First-principles data

[DFT (r2SCAN)] HfTi3CN3 (Pm-3m), Zr_Hf center, substituted fraction x = 1/4 (remark: doubtful): substitution energy E_sub = 0.17 eV
[PET-OMat-S (machine-learned potential)] Ni9Pt2Co (P4/mmm), Mn_Pt center, substituted fraction x = 1/8: substitution energy E_sub = -0.12 eV
[hybrid DFT (HSE06)] CuIrMg2O6 (R3), Ni_Cu center, substituted fraction x = 1/4 (remark: doubtful: the cells may be in different spin or electronic states, so their differences needn't come from the stated change): substitution energy E_sub = -7.79 eV
[hybrid DFT (HSE06)] CsHPtF6 (C2), Fe substituting for Pt, 1 in 4: substitution energy E_sub = -3.33 eV
[TM] PdTiSi (Pnma), Ga_Si center, substituted fraction x = 1/16 (remark: doubtful: it includes the strain energy of another functional's geometry): substitution energy E_sub = 0.91 eV
[hybrid DFT (HSE06)] Ru4NbY3 (P4/mmm), Ir_Ru center (8-fold site), substituted fraction x = 1/16 (remark: doubtful: it includes the strain energy of another functional's geometry): substitution energy E_sub = -1.12 eV
[PET-OMat-S (machine-learned potential)] Zn6Hg2S5Se3 (P3m1), Te_S center (site 4 of 5), substituted fraction x = 1/15: substitution energy E_sub = 0.79 eV
[DFT (r2SCAN)] antiperovskite InNi3N, Sc_In center, substituted fraction x = 1/8: substitution energy E_sub = -0.94 eV
[r2SCAN+rVV10] NbAlCN (P3m1), Hf_Nb center (next to 1 C and 4 N), substituted fraction x = 1/12: substitution energy E_sub = -0.99 eV
[DFT (r2SCAN)] Al2Pd (Fm-3m), Pt_Al center, substituted fraction x = 1/32 (remark: doubtful): substitution energy E_sub = 0.62 eV
[DFT (r2SCAN)] SnNi3 (I4/mmm), Bi_Sn center, substituted fraction x = 1/8: substitution energy E_sub = 1.38 eV
[hybrid DFT (HSE06)] TaVC2 (P3), Nb_Ta center (site 3 of 3), substituted fraction x = 1/9 (remark: doubtful: it includes the strain energy of another functional's geometry): substitution energy E_sub = 0.13 eV
[DFT-PBEsol] UNi4Zn (F-43m), Mg substituting for Zn, 1 in 4: substitution energy E_sub = 0.26 eV
[PET-OMat-S (machine-learned potential)] AlRuTi4N2 (P-6m2), Ir_Ru center, substituted fraction x = 1/4: substitution energy E_sub = -0.80 eV
[MS-B86bl] Al3GaN3P (Cm), Mg_Al center (site 4 of 6), substituted fraction x = 1/18 (remark: doubtful: it includes the strain energy of another functional's geometry): substitution energy E_sub = 0.63 eV
[MACE-MPA-0 (machine-learned potential)] AlGa2ScN4 (Amm2), Se_N center (next to 1 Al, 2 Ga and 1 Sc), substituted fraction x = 1/16: substitution energy E_sub = 1.85 eV